Formula; Space group; expt.; Theory; Result
Na4CeDy3S8; R-3m; -; r²SCAN; "density-of-states mass of conduction electrons 0.79 m_0; electron effective density of states (Nc) at 300 K 1.8e+19 cm⁻³; splitting between the lowest CB and the next like-spin CB 0.00 eV; separation between the spin-up and spin-down conduction band minima 0.05 eV; effective hole mass for density of states calculations 18 m_0; effective valence band density of states (300 K) 2e+21 cm⁻³"
C13H11CuN3O5S; P1; -; r2SCAN+rVV10; "density-of-states mass of conduction electrons 17 m_0; electron effective density of states (Nc) at 300 K 1.7e+21 cm⁻³; splitting between the lowest CB and the next like-spin CB 0.68 eV; separation between the spin-up and spin-down conduction band minima 0.01 eV; effective hole mass for density of states calculations 12 m_0; effective valence band density of states (300 K) 1e+21 cm⁻³"
K3Np(PO4)2; P21/m; -; r²SCAN; "density-of-states mass of conduction electrons 11 m_0; electron effective density of states (Nc) at 300 K 8.9e+20 cm⁻³; splitting between the lowest CB and the next like-spin CB 0.00 eV; separation between the spin-up and spin-down conduction band minima 0.78 eV; effective hole mass for density of states calculations 21 m_0; effective valence band density of states (300 K) 2.4e+21 cm⁻³"
Na2ScInO4; P2/m; -; r²SCAN; "density-of-states mass of conduction electrons 0.38 m_0; electron effective density of states (Nc) at 300 K 6e+18 cm⁻³; CB1–CB2 separation 1.36 eV; effective mass of a hole (m*_h) 1.8 m_0; effective hole mass for density of states calculations 3.7 m_0; effective valence band density of states (300 K) 1.8e+20 cm⁻³"
TbWO4Br; P-1; -; r²SCAN; "density-of-states mass of conduction electrons 1.6 m_0; electron effective density of states (Nc) at 300 K 4.9e+19 cm⁻³; CB1–CB2 separation 0.20 eV; effective mass of a hole (m*_h) 1.2 m_0; effective hole mass for density of states calculations 5.7 m_0; effective valence band density of states (300 K) 3.4e+20 cm⁻³"
ordered Ba0.5Sr0.5H2; P4/mmm; -; r²SCAN; "density-of-states mass of conduction electrons 0.57 m_0; electron effective density of states (Nc) at 300 K 1.1e+19 cm⁻³; CB1–CB2 separation 0.70 eV; effective mass of a hole (m*_h) 0.43 m_0; effective hole mass for density of states calculations 0.42 m_0; effective valence band density of states (300 K) 6.8e+18 cm⁻³"
AgSnO(PO4); C2/c; -; r²SCAN; "density-of-states mass of conduction electrons 0.40 m_0; electron effective density of states (Nc) at 300 K 6.4e+18 cm⁻³; CB1–CB2 separation 3.04 eV; effective mass of a hole (m*_h) 4.9 m_0; effective hole mass for density of states calculations 4.7 m_0; effective valence band density of states (300 K) 2.6e+20 cm⁻³"
C4H8Br2O2Zn; P21/c; -; r2SCAN+rVV10; "density-of-states mass of conduction electrons 1.1 m_0; electron effective density of states (Nc) at 300 K 3e+19 cm⁻³; CB1–CB2 separation 0.12 eV; effective mass of a hole (m*_h) 14 m_0; effective hole mass for density of states calculations 14 m_0; effective valence band density of states (300 K) 1.3e+21 cm⁻³"
CdTiTeO6; P-31c; -; r²SCAN; "density-of-states mass of conduction electrons 1.5 m_0; electron effective density of states (Nc) at 300 K 4.5e+19 cm⁻³; CB1–CB2 separation 0.00 eV; effective mass of a hole (m*_h) 2.1 m_0; effective hole mass for density of states calculations 4.5 m_0; effective valence band density of states (300 K) 2.4e+20 cm⁻³"
C3H10NO3P; P21; -; r2SCAN+rVV10; "density-of-states mass of conduction electrons 1.1 m_0; electron effective density of states (Nc) at 300 K 3.1e+19 cm⁻³; CB1–CB2 separation 0.49 eV; effective mass of a hole (m*_h) 21 m_0; effective hole mass for density of states calculations 12 m_0; effective valence band density of states (300 K) 1.1e+21 cm⁻³"
ZnMnGa4S8; C2; -; r²SCAN; "density-of-states mass of conduction electrons 0.35 m_0; electron effective density of states (Nc) at 300 K 5.2e+18 cm⁻³; splitting between the lowest CB and the next like-spin CB 0.34 eV; effective mass of a hole (m*_h) 4.2 m_0; effective hole mass for density of states calculations 4.2 m_0; effective valence band density of states (300 K) 2.1e+20 cm⁻³"
SrPt(BO3)2; R-3; -; r²SCAN; "density-of-states mass of conduction electrons 6.1 m_0; electron effective density of states (Nc) at 300 K 3.8e+20 cm⁻³; CB1–CB2 separation 0.40 eV; effective mass of a hole (m*_h) 2.5 m_0; effective hole mass for density of states calculations 8.2 m_0; effective valence band density of states (300 K) 5.8e+20 cm⁻³"
C12H12CuN2O6S; C2/c; -; r2SCAN+rVV10; "density-of-states mass of conduction electrons 19 m_0; electron effective density of states (Nc) at 300 K 2.1e+21 cm⁻³; splitting between the lowest CB and the next like-spin CB 0.00 eV; separation between the spin-up and spin-down conduction band minima 0.42 eV; effective mass of a hole (m*_h) 20 m_0; effective hole mass for density of states calculations 11 m_0"
barium gallate (BaGa2O4); P63; -; r²SCAN; "density-of-states mass of conduction electrons 0.39 m_0; electron effective density of states (Nc) at 300 K 6.1e+18 cm⁻³; CB1–CB2 separation 1.79 eV; effective mass of a hole (m*_h) 5.9 m_0; effective hole mass for density of states calculations 6.7 m_0; effective valence band density of states (300 K) 4.3e+20 cm⁻³"
LaSbF8; P21/m; -; r²SCAN; "density-of-states mass of conduction electrons 1.0 m_0; electron effective density of states (Nc) at 300 K 2.6e+19 cm⁻³; CB1–CB2 separation 0.58 eV; effective mass of a hole (m*_h) 23 m_0; effective hole mass for density of states calculations 21 m_0; effective valence band density of states (300 K) 2.5e+21 cm⁻³"
Cu3POSe3; Cm; -; r²SCAN; "density-of-states mass of conduction electrons 0.27 m_0; electron effective density of states (Nc) at 300 K 3.6e+18 cm⁻³; CB1–CB2 separation 0.98 eV; effective mass of a hole (m*_h) 0.66 m_0; effective hole mass for density of states calculations 0.72 m_0; effective valence band density of states (300 K) 1.5e+19 cm⁻³"
Nd3CuSnS7; P63; -; r²SCAN; "density-of-states mass of conduction electrons 2.3 m_0; electron effective density of states (Nc) at 300 K 8.6e+19 cm⁻³; CB1–CB2 separation 0.17 eV; effective mass of a hole (m*_h) 1.3 m_0; effective hole mass for density of states calculations 2.1 m_0; effective valence band density of states (300 K) 7.7e+19 cm⁻³"
Li3TiF8; Cmcm; -; r²SCAN; "density-of-states mass of conduction electrons 6.3 m_0; electron effective density of states (Nc) at 300 K 4e+20 cm⁻³; splitting between the lowest CB and the next like-spin CB 0.14 eV; separation between the spin-up and spin-down conduction band minima 3.22 eV; effective mass of a hole (m*_h) 7.0 m_0; effective hole mass for density of states calculations 6.0 m_0"
yttrium oxycarbonate (Y2O2(CO3)); C2/c; -; r²SCAN; "density-of-states mass of conduction electrons 1.9 m_0; electron effective density of states (Nc) at 300 K 6.6e+19 cm⁻³; CB1–CB2 separation 0.00 eV; effective mass of a hole (m*_h) 4.3 m_0; effective hole mass for density of states calculations 5.2 m_0; effective valence band density of states (300 K) 3e+20 cm⁻³"
jadarite (NaLiHSiB3O8); -; -; r²SCAN; "density-of-states mass of conduction electrons 0.61 m_0; electron effective density of states (Nc) at 300 K 1.2e+19 cm⁻³; CB1–CB2 separation 0.44 eV; effective mass of a hole (m*_h) 12 m_0; effective hole mass for density of states calculations 8.3 m_0; effective valence band density of states (300 K) 6e+20 cm⁻³"
Sm2Ta2O7Cl2; C2/m; -; r²SCAN; "density-of-states mass of conduction electrons 4.1 m_0; electron effective density of states (Nc) at 300 K 2.1e+20 cm⁻³; CB1–CB2 separation 0.19 eV; effective mass of a hole (m*_h) 2.7 m_0; effective hole mass for density of states calculations 7.1 m_0; effective valence band density of states (300 K) 4.7e+20 cm⁻³"
C13H14CuN4O2S; P-1; -; r2SCAN+rVV10; "density-of-states mass of conduction electrons 18 m_0; electron effective density of states (Nc) at 300 K 2e+21 cm⁻³; splitting between the lowest CB and the next like-spin CB 0.22 eV; effective mass of a hole (m*_h) 3.5 m_0; effective hole mass for density of states calculations 4.7 m_0; effective valence band density of states (300 K) 2.5e+20 cm⁻³"
GaH2Cl3; Cmcm; -; r2SCAN+rVV10; "density-of-states mass of conduction electrons 1.8 m_0; electron effective density of states (Nc) at 300 K 6e+19 cm⁻³; CB1–CB2 separation 0.58 eV; effective mass of a hole (m*_h) 4.4 m_0; effective hole mass for density of states calculations 6.5 m_0; effective valence band density of states (300 K) 4.2e+20 cm⁻³"
Tl4Mo5O17; P-1; -; r²SCAN; "density-of-states mass of conduction electrons 8.7 m_0; electron effective density of states (Nc) at 300 K 6.5e+20 cm⁻³; CB1–CB2 separation 0.02 eV; effective mass of a hole (m*_h) 3.4 m_0; effective hole mass for density of states calculations 3.7 m_0; effective valence band density of states (300 K) 1.8e+20 cm⁻³"
Li4Ca3Mn2N6; C2/m; -; r²SCAN; "density-of-states mass of conduction electrons 2.7 m_0; electron effective density of states (Nc) at 300 K 1.1e+20 cm⁻³; splitting between the lowest CB and the next like-spin CB 0.31 eV; effective mass of a hole (m*_h) 5.2 m_0; effective hole mass for density of states calculations 8.9 m_0; effective valence band density of states (300 K) 6.7e+20 cm⁻³"
P; C2/m; P (black phosphorus, Cmce): hole mass = 0.222 m_e (single crystal, cyclotron mass, field perpendicular to ac plane, 1.3-3.2 meV, cyclotron resonance); r2SCAN+rVV10; "density-of-states mass of conduction electrons 0.79 m_0; electron effective density of states (Nc) at 300 K 1.8e+19 cm⁻³; CB1–CB2 separation 0.58 eV; effective mass of a hole (m*_h) 1.7 m_0; effective hole mass for density of states calculations 3.7 m_0; effective valence band density of states (300 K) 1.8e+20 cm⁻³"
RbKPuF6; P-31c; -; r²SCAN; "density-of-states mass of conduction electrons 26 m_0; electron effective density of states (Nc) at 300 K 3.3e+21 cm⁻³; splitting between the lowest CB and the next like-spin CB 0.00 eV; separation between the spin-up and spin-down conduction band minima 0.96 eV; effective hole mass for density of states calculations 24 m_0; effective valence band density of states (300 K) 2.9e+21 cm⁻³"
Cs2NaAs7; P21/c; -; r2SCAN+rVV10; "density-of-states mass of conduction electrons 1.6 m_0; electron effective density of states (Nc) at 300 K 5.1e+19 cm⁻³; CB1–CB2 separation 0.01 eV; effective mass of a hole (m*_h) 1.3 m_0; effective hole mass for density of states calculations 1.2 m_0; effective valence band density of states (300 K) 3.3e+19 cm⁻³"
C22H22Ag2N8O6S2; P-1; -; r2SCAN+rVV10; "density-of-states mass of conduction electrons 8.3 m_0; electron effective density of states (Nc) at 300 K 6e+20 cm⁻³; CB1–CB2 separation 0.80 eV; effective mass of a hole (m*_h) 14 m_0; effective hole mass for density of states calculations 12 m_0; effective valence band density of states (300 K) 1.1e+21 cm⁻³"
Li4Co3OF11; P1; -; r2SCAN+U; "density-of-states mass of conduction electrons 12 m_0; electron effective density of states (Nc) at 300 K 1.1e+21 cm⁻³; splitting between the lowest CB and the next like-spin CB 0.25 eV; separation between the spin-up and spin-down conduction band minima 0.59 eV; effective mass of a hole (m*_h) 19 m_0; effective hole mass for density of states calculations 11 m_0"
NaCeScCl6; C2/c; -; r2SCAN+U; "density-of-states mass of conduction electrons 11 m_0; electron effective density of states (Nc) at 300 K 8.9e+20 cm⁻³; splitting between the lowest CB and the next like-spin CB 0.00 eV; separation between the spin-up and spin-down conduction band minima 0.46 eV; effective mass of a hole (m*_h) 9.0 m_0; effective hole mass for density of states calculations 5.4 m_0"
C16H28Cl2F6P2Pd; P-1; -; r2SCAN+rVV10; "density-of-states mass of conduction electrons 12 m_0; electron effective density of states (Nc) at 300 K 1.1e+21 cm⁻³; CB1–CB2 separation 1.41 eV; effective hole mass for density of states calculations 21 m_0; effective valence band density of states (300 K) 2.4e+21 cm⁻³; energy offset between the first and second valence bands 0.17 eV"